Task: estimate the r2SCAN meta-GGA result for AlB₂Co₅Zr₂ [P4/mbm, tetragonal].
Answer: magnetization M 0.16 μB/atom

Task: estimate the r2SCAN+U result for MoO₆Zr₂ [P-1, triclinic] (remark: the magnetic order is undecided).
Answer: maximum atomic magnetic moment μ_max 1.15 μB, saturation magnetization 0.23 T and lowest energy among non-FM spin configurations, referenced to FM 0.0 meV per magnetic atom

Q: What does r2SCAN+rVV10 give for Hf₆N₈Sc [Fm-3m, cubic]?
A: The magnetization M is 0.00 μB/atom.

Q: What does r2SCAN meta-GGA give for mu-Fe₆Ta₇(0001) surface?
A: The specific surface energy is 2.81 J/m2.

Task: estimate the DD-RSH-CAM with spin-orbit coupling result for Ag₂CuO₄P [P1, triclinic].
Answer: calculated DD-RSH-CAM minimum direct gap minus fundamental gap 0.54 eV

Task: estimate the RPBE result for the (010) surface of Mg9Be [Pmmn].
Answer: E_ads(H) from RPBE -0.16 eV

Q: What does r2SCAN meta-GGA give for Ca₃GeO₉Si₂ [P-1, triclinic]?
A: The formation energy per atom is -3.02 eV/atom.

Task: estimate the r2SCAN meta-GGA result for P₂Zr [I4/mcm, tetragonal].
Answer: magnetization M 0.00 μB/atom

Q: What does r2SCAN meta-GGA give for BiNb₃O₉ [P2₁, monoclinic] (NSP calculation)?
A: The formation energy per atom is -2.61 eV/atom.

Task: estimate the GW (G0W0 from r2SCAN) result for delta-AlLiO₂.
Answer: calculated band gap 9.73 eV

Task: estimate the DFT (PBEsol) result for V3Re4N6 [P-6m2].
Answer: atomic volume 9.7 Å^3/atom

Q: What does HSE06 hybrid DFT give for monoclinic BaCO₃?
A: The calculated smallest direct band-gap energy Eg,dir is 6.44 eV.

Task: estimate the r2SCAN meta-GGA result for Ni₄VZr [F-43m, cubic].
Answer: formation energy per atom -0.30 eV/atom

Task: estimate the r2SCAN+rVV10 result for half-Heusler RuTeZr.
Answer: calculated smallest direct band-gap energy Eg,dir 1.52 eV

Task: estimate the HSE06 hybrid DFT result for TlIrS2 [R-3m].
Answer: valence band complexity factor Nv*K* from HSE06 6.3, HSE06 hole effective mass along the lightest direction 0.49 m₀, largest eigenvalue of the HSE06 hole effective mass tensor 0.78 m₀, smallest HSE06-calculated vertical energy distance from the hole band to the next band near the VB edge 1.01 eV, assured valence-band Fermi surface complexity factor Nv*K* from HSE06 6.3 and assured hole density-of-states effective mass (HSE06) 1.92 m₀

Q: What does r2SCAN+rVV10 give for Mg₁₁Al₂O₂(NH)₂(CN₂)₉Cl₂ [P-3m1, trigonal]?
A: The density is 2.54 g/cc, the E_compound − E_competing phases is 71 meV atom⁻¹ and the crystal binding energy relative to isolated atoms is 5.32 eV/atom.

Task: estimate the HSE06 hybrid DFT result for BaCa₂Pb₄S₇ [C2/m, monoclinic].
Answer: calculated smallest direct band-gap energy Eg,dir 2.41 eV

Task: estimate the r2SCAN meta-GGA result for Ag₂Hg₂Pd₅Y(010) surface [Cmmm, orthorhombic].
Answer: work function 4.21 eV

Task: estimate the r2SCAN+rVV10 result for K4Na4Tl3InAl4F24 [P-42m].
Answer: atomic volume 13.5 Å^3/atom

Q: What does r2SCAN+rVV10 give for Ra2RuH6 [Fm-3m]?
A: The compression modulus is 43 GPa.

Task: estimate the r2SCAN meta-GGA result for Au₃Cd₅Hg₂Pd₃ [C2/m, monoclinic].
Answer: compression modulus 101 GPa

Task: estimate the r2SCAN meta-GGA result for Zn4TiGe2SiN8 [P1].
Answer: formation energy per atom -0.65 eV/atom

Task: estimate the r2SCAN+rVV10 result for half-Heusler ErNiSb [F-43m].
Answer: compression modulus 107 GPa

Task: estimate the r2SCAN+U result for Mn₂NaO₁₂P₃V₂ [C2/c, monoclinic].
Answer: formation energy per atom -2.46 eV/atom